Within r²SCANh, TlBa2SbO6 in Fm-3m (-3% biaxial strain in the (001) plane) is found to have a calculated lowest direct bandgap of 1.393 eV.

Within mBEEF, Zn2AuPd5Ca8 in Fmm2 (Fmm2 order with 50% unlike pairs) (remark: doubtful: it includes the strain energy of another functional's geometry) is found to have a ΔE_f of -0.64 eV per atom.

Within PBEsol+DMFT, Fe2InSi in P4/mmm (on the lattice of Fe2AlSi) is found to have a calculated VBM–CBM gap of 0.00 eV.

Within rVV10, Sn2VS4Se2 in Cm (spins alternating (001) planes) is found to have a density of electronic states g(E) within roughly 0.4 eV on either side of the Fermi level of 0.421 states/eV per atom, a highest spin moment of any atom of 0.911 μB and a ΔE with respect to the FM-initialized state of -0.14 meV per V atom.

Ba2TiOS3 in Immm was studied in PBEsol, where its B_0 equals 75 GPa.

Within BEEF-vdW, PdNb5TiTa in Immm (+1.2% uniaxial strain along [100]) is found to have a mean atomic volume of 17.6 Å^3/atom.

Within LDA, Cs2TeO2F4 in I4/mmm (remark: doubtful) is found to have a directional harmonic mean hole mass ⟨1/m_h*⟩⁻¹ of 3.899 m_0.

Co3ZrSc2 in P4/mmm was studied in N12 (remark: doubtful), where its density of electronic states g(E) within roughly 0.2 eV on either side of the Fermi level equals 0.700 states/eV per atom and its spin polarisation near the Fermi level equals 9.99 %.

Within TASK, ZnO in P3m1 (+1.2% biaxial strain in the (0001) plane) is found to have a calculated VBM–CBM gap of 2.07 eV. As measured, unstrained ZnO (phase not stated) has a band gap of 3.2 eV (near room temperature).

Within vdW-DF-cx, ordered Cd0.25Hg0.75S0.5Te0.5 in R3m is found to have a ΔE_f of -0.28 eV per atom.

RuTi2 in P-3m1 was studied in LDA, where its density of electronic states g(E) within roughly 0.2 eV on either side of the Fermi level equals 1.188 states/eV per atom, its spin polarisation near the Fermi level equals -3.98 % and its highest spin moment of any atom equals 0.599 μB.

Sr2ZnWO6 in I4/m was studied in GAM, where its strong-absorption onset (α = 10 μm⁻¹) equals 3.503 eV, its spectral reflectance at 589 nm equals 17.05 %, its refractive index at a wavelength of 589 nm equals 2.406, its 589 nm extinction coefficient equals 0.000, its refractive index at a wavelength of 193 nm equals 1.998 and its 193 nm extinction coefficient equals 0.850.

TiHf2Mg2 in I4/mmm was studied in r²SCAN, where its ΔE_f equals 0.02 eV per atom.

Al8N4P2SbAs in Cm was studied in PET-OMat-S (machine-learned potential), where its ΔE_f equals -0.65 eV per atom.

Within r²SCAN, Y2SrF8 in P4/mmm is found to have a CBM effective mass of 0.79 m_0.

Within r²SCAN+SOC, ordered La2GeS0.5Se0.5 in Imma (Imma order with 46% unlike pairs) (remark: doubtful: it includes the strain energy of another functional's geometry) is found to have a ΔE relative to the P2/m configuration of 0.032 meV/atom.

In5AlGa2PAs7 in Pm (-3% biaxial strain in the (100) plane) was studied in HSE06, where its mean atomic volume equals 24.9 Å^3/atom.

Cu3Au-type SnNi3 (+2.4% uniaxial strain along [001], other dimensions held) was studied in PBEsol, where its mean Fermi velocity ⟨v_F⟩ equals 1.474 10⁵ m/s, its E_strain equals 5.622 meV/atom and its uniaxial tensile stress (negative in compression) equals 6.194 GPa.

Au2TlKI4 in I222 (-3.6% biaxial strain in the (010) plane) was studied in HSE06, where its calculated VBM–CBM gap equals 3.52 eV.

Within PBEsol, ZrO2 in Pca21 (+1.5% shear strain between [010] and [100]) (remark: doubtful) is found to have a CBM effective mass of 1.79 m_0.

CuAgCs2Br6 in I4/mmm (+1% biaxial strain in the (001) plane) was studied in PBEsol, where its mean atomic volume equals 30.7 Å^3/atom.

Within MVS, CuPdHf in I4mm (-1.5% biaxial strain in the (110) plane, other dimensions held) is found to have a density of electronic states g(E) within roughly 0.2 eV on either side of the Fermi level of 0.358 states/eV per atom and a mean Fermi velocity ⟨v_F⟩ of 5.242 10⁵ m/s.

Au2Ta in P6/mmm was studied in PBEsol, where its density ρ equals 18.72 g/cm3, its average nearest-neighbour interatomic distance equals 2.698 angstrom, its unit cell dimension a equals 4.628 angstrom, its lattice parameter c equals 2.750 angstrom and its mean distance between the tantalum site and the 14 closest atoms equals 2.968 angstrom.

Within PET-OMat-S (machine-learned potential), Cu2Pd3Sr in P6/mmm is found to have a lowest Γ-point phonon frequency excluding acoustic modes (imaginary reported as negative) of 59.68 cm⁻¹.